r2SCAN ΔSCF on r2SCAN+rVV10 geometries predicts that an N atom (in C16H40N4Ta, which has no bond to the surface; bonded to 2 C and Ta; one of 2 alike) of reacted Ta(NtBu)(NEt2)3 (turned into C16H40N4Ta (with H from the slab, with no bond to the surface)) on Ru(0001), with a full layer of H in fcc hollows (coverage 0.63 per nm²) (remark: not checked against measurements; other products may be lower) has an initial-state part of the N 1s shift (relative to N bonded to 2 C and Ta in gaseous Ta(NtBu)(NEt2)3, after adding the adsorbate-free surface's work function) of 2.23 eV.

r2SCAN+rVV10 with HSE06 band edges gives I on Te's site in zinc-blende CdTe (F-43m) (in the growth that favours it most, with chemical potentials relative to the elements of -1.06 eV for I and -1.03 eV for Te) (remark: not checked against measurements) a charge-state +1 formation energy (EF at the VB maximum) of -0.77 eV and an energy of defect formation with the Fermi level at the gap centre of 0.02 eV.

DD-PBE0 on HSE06 geometries predicts that the copper-lanthanum pair (Cu_i–La_Hf) in monoclinic hafnium oxide (P21/c) (charge -1, spin 1/2, about C1 symmetry, nucleus: O with 1 Cu at 1.94 Å, 2 Hf at 2.09 to 2.10 Å and 1 La at 2.42 Å, 1.94 Å from the atom with the most spin) (remark: this charge is never the stable one) has an isotropic hyperfine interaction with the oxygen-17 nucleus of -27.5 MHz, a ¹⁷O dipolar hyperfine coupling T (A∥ = a_iso + 2T) of -13.3 MHz, an oxygen-17 quadrupole coupling constant (QCC) of 3.10 MHz and a net unpaired spin inside the atomic Voronoi polyhedron of 0.080 electrons.

r2SCAN on HSE06 geometries predicts that the titanium-magnesium pair (Ti_In–Mg_In) in bixbyite indium oxide (Ia-3) (charge +1, spin 1/2, on the In site with 6 O at a mean 2.18 Å and the In site with 6 O at a mean 2.19 Å, about C1 symmetry, nucleus: In with 5 O at 2.10 to 2.20 Å, 2.63 Å from the atom with the most spin) (remark: a lower, rearranged state exists) has a quadrupolar coupling constant CQ of ¹¹⁵In of 161 MHz and a net unpaired spin inside the atomic Voronoi polyhedron of -0.002 electrons.

RPBE on r2SCAN geometries predicts that Ge on N's site in WN (Pm-3m) (rich limits set by the pure elements or spontaneous vacancies, ignoring other compounds) (remark: not checked against measurements) has a Ge impurity formation energy in the W-rich limit, referenced to bulk Ge of 3.92 eV and a Ge impurity formation energy in the N-rich limit, referenced to bulk Ge of 4.40 eV.

HSE06 predicts that tetragonal (P42/nmc) Hf0.25Zr0.75O2 with Al on 12.5% of the cation sites and compensating vacancies on 3.12% of the O sites (stress-free, one quasi-random Zr21Hf7Al4O62 cell) (remark: not checked against measurements; the tetragonal cell is distorted, and is tetragonal only on average) has a calculated band gap (counting any defect levels) of 5.51 eV.

r2SCAN gives ZnO (P63mc) with Mn on 1.39% of the Zn sites (5.9×10²⁰ cm⁻³) (periodic array of neutral dopants, at the undoped r2SCAN lattice, no spin-orbit coupling) (remark: not checked against measurements; other states lie between the host-like edges) a calculated change in Eg with doping (host-like valence edge to host-like conduction edge) of 0.047 eV.

transition-state theory on r2SCAN+rVV10 predicts that the reaction Si-O + NH3 → Si-NH2 + H-O of one molecule with one Si-O bond in Zn2SiO4 in the amorphous state (one representative site: d(Si–O) = 1.61 Å, attacked Si neighbors 4 O, leaving O neighbors 1 Si + 2 Zn, ∠Si–O–X = 108°, 143° from this bond) (remark: not checked against measurements; a learned potential made the glass; other bonds change too; includes the molecule's move from another atom, where it may react more easily; the attacked bond doesn't fully break; no tunnelling or back reaction) has a log10 of the attempt frequency in s⁻¹ at 25 °C, including the zero-point energy factor of 14.5, a log10 of the attempt frequency in s⁻¹ at 400 °C, including the zero-point energy factor of 13.7 and a log10 of the attempt frequency in s⁻¹ at 900 °C, including the zero-point energy factor of 13.5.

rev-vdW-DF2 gives inward hopping of Cl at the Si termination of NbSi2(10-12) (1.0 Cl atoms/nm², from the lowest-energy site within 2.15 Å below the surface to the lowest-energy site at a depth of 2.15–4.3 Å) (remark: not checked against measurements; a host atom moved far off its site; metastable, as a structure with a displaced host atom lies over 1 eV lower; the saddle leads to a state with a displaced host atom; not the effective barrier, as the route passes a lower minimum that would trap the atom) a saddle-point energy relative to the initial site, ZPE not included of 1.31 eV.

HSE06 gives Mg on Ti's site next to N on O's site in anatase TiO2 (I41/amd) (charge 0, spin 1/2, about Cs symmetry, nucleus: Ti with 5 O at 1.85 to 2.11 Å and 1 N at 1.95 Å, 1.95 Å from the atom with the most spin) a p contribution to the site's PAW-sphere spin magnetisation of -0.002 electrons and an integrated d spin density inside the atomic PAW sphere of -0.024 electrons.

r2SCAN-D4//ωB97X-D3(BJ) gives the gas-phase ligand exchange MeCpPtMe3 + SiCl4 → MeCpPtMe2Cl + SiCl3CH3 (remark: not checked against measurements) a 298 K reaction enthalpy of -7.6 kJ mol⁻¹.

B2GP-PLYP-D3(BJ)//ωB97X-D3(BJ) predicts that the gas-phase dissociative ionization e⁻ + Zr(OMe)4(NHMe2) → Zr(OMe)4⁺ + HNMe2 + 2 e⁻ (remark: not checked against measurements) has a 0 K thermochemical threshold energy of 9.78 eV.

rev-vdW-DF2 gives Mn_6 on single-layer MoSe2 (most favorable adsorption geometry found, cluster unreacted with the surface) (remark: the same calculation in r2SCAN+rVV10 missed its lab check; rests on an intact structure that is metastable against reacting with the surface; its magnetic state differs between methods) a binding energy relative to separate adsorbed clusters of 4 and 2 atoms (positive if bound) of 2.46 eV and a binding energy relative to separate adsorbed clusters of 3 and 3 atoms (positive if bound) of 2.31 eV.

rev-vdW-DF2 gives the band of the Si-O stretch of OH bonded to Si (mixed with the motion of the slab's own bonds; one mode per cell) at the reacting site after the step O-Hf(OMe)3* + H2S → O-Hf(OMe)2(SH)* + MeOH (earlier: Hf(OMe)4 monomer binds at O-H and loses OMe as MeOH) on (101)-oriented alpha-cristobalite SiO2 with 4.9 Q3 Si-OH surface sites per nm² (cell covering 1.6 square nanometres) (remark: the product may have lower forms) a mean bond length ⟨r⟩ of the stretching bonds of 1.643 Å.

LC-ωPBE-D3(BJ)/SMD//B3LYP-D4 gives the aqueous cleavage of the Si-C bond of Si(OH)2F-CH2SiH3 (a cluster model of SiC or SiCO) by F⁻ with NH4⁺ (3 more waters included explicitly, 1 mol dm⁻³ etchant with its components already associated, proceeds associatively) (remark: this method missed its lab check) a Gibbs free energy of activation ΔG‡ at 25 °C for the greatest climb from the reactants or any previously reached minimum of 165.5 kJ mol⁻¹ and a log10 of the pseudo-first-order Eyring rate constant per bond in s⁻¹ at 25 °C and 1 mol/L preassociated etchant of -16.2.

r2SCAN on HSE06 geometries gives the sodium-sodium pair (Na_Mg–Na_Mg) in B1 magnesium oxide (charge -1, spin 1/2, about C2v symmetry, nucleus: O with 6 Mg at 2.11 to 2.19 Å, 2.64 Å from the atom with the most spin) (remark: HSE06, which gave the structure, may spread the hole too far; in a test radical the isotropic part was over 25% off the all-electron value) an isotropic hyperfine interaction with the oxygen-17 nucleus of -26.8 MHz and a ¹⁷O dipolar hyperfine coupling T (A∥ = a_iso + 2T) of -28.5 MHz.

rev-vdW-DF2 gives Al(Me-amd)Cl2 on RuAl(110), mixed Al/Ru termination (Me-amd: N,N'-dimethylacetamidinate) a r(Al–N) within the adsorbate of 1.96 Å, a length of the longest C-N bond within the adsorbed species of 1.47 Å, a C–C bond distance in the adsorbate of 1.50 Å and a length of the longest Al-Cl bond within the adsorbed species of 2.29 Å.

r2SCAN on HSE06 geometries predicts that Nb on Al's site in α-Al2O3 (R-3c) (charge -1, spin 3/2, about C3 symmetry, nucleus: O with 3 Al at 1.79 to 1.93 Å and 1 Nb at 2.11 Å, 2.11 Å from the atom with the most spin, mean of 3 alike) (remark: in a test radical the isotropic part was over 25% off the all-electron value) has an isotropic hyperfine interaction with the oxygen-17 nucleus of -3.64 MHz and a ¹⁷O dipolar hyperfine coupling T (A∥ = a_iso + 2T) of 1.62 MHz.

HISS predicts that an O vacancy with added NH near the interface of amorphous SiO2 on amorphous InGaZnO4 (0.7 Å into the amorphous InGaZnO4 from interface 2) (remark: one site in one model; a lower structure may be missing; not checked against measurements) has an energy of the passivating reaction with atom exchange against N2 and H2 molecules (negative when exothermic), Fermi level mid-gap in amorphous InGaZnO4 of 1.02 eV and a passivation energy, NH3 in and H2 out, exothermic < 0, Fermi level at amorphous InGaZnO4 mid-gap of 2.25 eV.

PBEsol predicts that the band of the rock of CH3 bonded to Si (mixed with the antisymmetric Si-C stretch of CH3 bonded to Si; the 2nd highest in wavenumber of 3 such; 2 modes per cell) at the reacting site after the step O-H* + SiMe3(NMe2) → O-SiMe3* + HNMe2 on OH-terminated amorphous InGaZnO4 (6.9 OH nm⁻²) (cell covering 1.2 square nanometres) (remark: such values missed their lab check in r2SCAN+rVV10; one small patch, and a learned potential made the glass; the product may have lower forms) has an intensity-weighted mean harmonic frequency of 726 1/cm.

r2SCAN with semicore states predicts that an O atom (bonded to 1 In and 2 Ga at 1.88 to 2.11 Å) in amorphous ternary oxide containing indium and gallium in a mole ratio of 1 to 2 (pristine, quenched model 7) (remark: such values missed their lab check; a learned potential made the glass) has a ¹⁷O quadrupolar coupling constant C_Q of 5.08 MHz.

r2SCAN predicts that P-doped Σ11 (113)[1-10] symmetric tilt grain boundary in fcc Ag (most stable interstitial segregation site, A = 0.70 nm² per solute atom) (remark: this method missed its lab check) has a segregation energy ΔE_seg from a bulk Ag substitutional site (negative if bound) of 0.21 eV.

rev-vdW-DF2 gives dissociation of adsorbed OH into H and O on the mixed Al/Rh-terminated (110) surface of RhAl at a precoverage of 8.9 O per nm² (1.01 nm² of surface per periodic cell) (remark: not checked against measurements; the surface itself rearranges; the layer rearranges into a higher form than its reference, and a lower one may exist; may include a further rebuilding of the surface) a reaction energy with each species adsorbed separately of 0.53 eV.

HISS predicts that the hydrogen interstitial (H_i) in the vicinity of the interface between HfO2/SiO2 and Si0.75Ge0.25(001) coherently strained to silicon (1.4 Å deep in a-SiO2 from interface 1 (top (001) surface of Si0.75Ge0.25), bonded to 2 Si at q = +1, to 1 Si at q = -1) (remark: one site in one model; its rebonding leaves an atom further out short of a bond; the same calculation in HSE06 missed its lab check) has an energy of the 0/-1 transition level relative to the valence-band edge of Si0.75Ge0.25 of 0.92 eV.

optB88-vdW//rev-vdW-DF2 gives CCHC* dissociation into CHC* and C* on Si-terminated HfSi(210), cell axes b < c < a (remark: not checked against measurements; the surface itself rearranges) a reaction energy with each species adsorbed separately of 0.83 eV.

r2SCAN+rVV10//rev-vdW-DF2 gives the dissociation of adsorbed CH3CH2OH into adsorbed CH2CH2OH and H on F-precovered Rh(111) (9.9 F atoms per nm²) (1.01 nm² of surface per periodic cell) (remark: not checked against measurements; the slab's lower magnetic state isn't used) a reaction energy with each species adsorbed separately of 0.46 eV.

PBEsol gives diffusion of the Ge interstitial or interstitialcy along the Σ5 (001) twist grain boundary in diamond-cubic Si (charge state 0) (remark: not checked against measurements) an energy barrier to migration along [310] of 1.33 eV, an energy barrier to migration along [-130] of 1.51 eV, a minimum migration barrier over directions, relative to the bulk value of 0.82 eV and a migration barrier in the easiest direction minus the bulk's, plus the segregation energy of -0.55 eV.

r2SCAN gives an O atom (bonded to 2 In and 1 Ga; 2.86 Å from the defect) at interstitial H (charge -1; as H on metal; nearest metals Ga at 1.6 Å, In at 2.1 Å, Ga at 3.0 Å, Ga at 3.1 Å and Ga at 3.4 Å) in amorphous ternary oxide containing indium and gallium in a mole ratio of 2 to 1 (remark: not checked against measurements; a learned potential made the glass; usually not the lowest form at this charge; without the cell's charged background, about 0.2 eV higher per unit of positive charge; with the core hole its sign may differ) an initial-state ΔBE(O 1s) vs. the O mean in the defect-free film of -0.53 eV and an O 1s BE shift (initial state only, same atom, defective minus pristine) of 0.03 eV.

DD-PBE0 on HSE06 geometries predicts that the yttrium-yttrium pair (Y_Ge–Y_Ge) in α-quartz germanium dioxide (P3121) (charge -1, spin 1/2, about C1 symmetry, nucleus: O with 2 Ge at 1.73 to 1.80 Å, 2.53 Å from the atom with the most spin) (remark: this charge is never the stable one) has an isotropic hyperfine interaction with the oxygen-17 nucleus of 3.31 MHz, a ¹⁷O dipolar hyperfine coupling T (A∥ = a_iso + 2T) of -7.90 MHz, an oxygen-17 quadrupole coupling constant (QCC) of -7.48 MHz and a net unpaired spin inside the atomic Voronoi polyhedron of 0.038 electrons.

ωB97M-V/SMD//B3LYP-D4 gives hydrolysis of the Si–O bond in Si(OH)3-OSn(OH)3 (tin silicate cluster model) by water in aqueous solution (3 additional explicit water molecules, pure water, associative mechanism) (remark: this method missed its lab check; in ωB97M-V/SMD it lies below a neighboring minimum, so is no barrier from that side; includes the metal's uptake of water; the metal may hold too few waters; forms with a further bridge, which can be much lower, were left out) a Gibbs free energy of the first transition state (Si-O bond formation) relative to the separated reactants at 25 °C of 16.8 kJ mol⁻¹.

r2SCAN+rVV10 gives one He atom in As2Se3 in the amorphous state (TS geometry at one supercell's bottleneck, centred 2.47 Å from the nearest atom of the empty host, with a closest He–As contact of 2.77 Å) (remark: a learned potential made the glass) a net Bader charge of the helium atom of -0.04 e, a maximum displacement magnitude among the glass matrix atoms of 0.36 Å and a strain energy E_strain of the host glass of 0.10 eV.

HSE06 on r2SCAN geometries gives a Ga atom (bonded to 4 O; 3.06 Å from the defect) at an O vacancy (charge +2; the missing O was bonded to 3 Zn; nearest metals Zn at 1.8 Å, Zn at 1.9 Å, Ga at 3.0 Å, Ga at 3.1 Å and Ga at 3.2 Å) in amorphous Ga-Zn oxide (Ga:Zn = 1:2) (remark: such values missed their lab check; a learned potential made the glass; includes a lasting rearrangement of the glass) a C_Q(⁷¹Ga) of 12.0 MHz.